Simulation summary

We ran transition-state theory on rev-vdW-DF2//r2SCAN+rVV10 on the reaction [C3H8N]* + Hf(NMe2)4 → NMe2* + [C3H8N]Hf(NMe2)3* (Hf(NMe2)4 = tetrakis(dimethylamido)hafnium) at a full inhibitor layer of trimethylamine (bound by NMe3 → C3H8N* + ½ H2; 3.2 per nm²), less one molecule per cell, on clean (0001) facet of Ru (1.57 nm² supercell, gas pressure 10 Pa) (remark: not checked against measurements; from a constrained structure, not a true saddle; the product can fall back, so it assumes a further step that takes 1 s; with estimated vibrations) and found that its lg(r_net / s⁻¹) per site, competing pathways excluded, T = 150 °C is -17.3, its lg(r_net / s⁻¹) per site, competing pathways excluded, T = 250 °C is -17.8 and its lg(r_net / s⁻¹) per site, competing pathways excluded, T = 350 °C is -18.1. When the reaction [C2H3O2]* + Ti(NMe2)4 → NMe2* + [C2H3O2]Ti(NMe2)3 (Ti(NMe2)4 = tetrakis(dimethylamido)titanium) at a full inhibitor layer of acetic acid (bound by AcOH + NH2* → C2H3O2* + NH3; 4.3 per nm²), less one molecule per cell, on amorphous Si3N4 with 4.3 NH2 and 4.3 NH per nm² (1.16 nm² cell, gas at 10 Pa) is calculated with transition-state theory on optB88-vdW//r2SCAN+rVV10 (remark: not checked against measurements; its edge-sharing tetrahedra may be unusually reactive; one patch of a glass that a learned potential made; the slab has a lower form; with estimated vibrations), the lg(r_net / s⁻¹) per site, competing pathways excluded, T = 150 °C is -25.3, the lg(r_net / s⁻¹) per site, competing pathways excluded, T = 250 °C is -21.2 and the lg(r_net / s⁻¹) per site, competing pathways excluded, T = 350 °C is -18.4.